At the r²SCAN level, a neutral selenium-on-yttrium antisite (Se_{Y}) (next to 3 S and 3 Se) in S3Se2Y6 in P-1 (33-atom simulation cell) shows an average outward displacement of the defect's nearest neighbors of 0.236 Å and a maximum change in position of a host atom of 0.529 Å. According to GGA-PBEsol, a neutral vacant fluorine site (Va_{F}) (site 6 of 6) in F6HSnTl in P1 (36-atom simulation cell) has an average outward displacement of the defect's nearest neighbors of -0.354 Å and a maximum change in position of a host atom of 1.476 Å. According to r²SCAN, a neutral vacant oxygen site (Va_{O}) (next to 1 Hf and 2 Ti) in HfO8Ti2W in C222 (36-atom simulation cell) has an average outward displacement of the defect's nearest neighbors of 0.026 Å and a maximum change in position of a host atom of 0.116 Å. According to r²SCAN, a neutral arsenic-on-scandium antisite (As_{Sc}) in AsCaOSc in Pmma (32-atom simulation cell) has an average outward displacement of the defect's nearest neighbors of 0.098 Å and a maximum change in position of a host atom of 0.098 Å. According to r²SCAN, a neutral vacant indium site (Va_{In}) in InNScZr2 in P4/mmm (30-atom simulation cell) has an average outward displacement of the defect's nearest neighbors of 0.004 Å and a maximum change in position of a host atom of 0.191 Å. At the r²SCAN level, a neutral silicon-on-carbon antisite (Si_{C}) (next to 3 Mo and 3 Ti) in C2MoSiTi2 in P63mc (48-atom simulation cell) shows an average outward displacement of the defect's nearest neighbors of 0.182 Å and a maximum change in position of a host atom of 0.222 Å. According to HSE, a neutral vacant bromine site (Va_{Br}) in Br4CuGa in I-4 (30-atom simulation cell) has an average outward displacement of the defect's nearest neighbors of 0.317 Å and a maximum change in position of a host atom of 0.773 Å. According to r²SCAN, a neutral C vacancy in Ti3CN2 in P4/nmm (48-atom cell) has an average outward displacement of the defect's nearest neighbors of 0.085 Å and a maximum change in position of a host atom of 0.134 Å.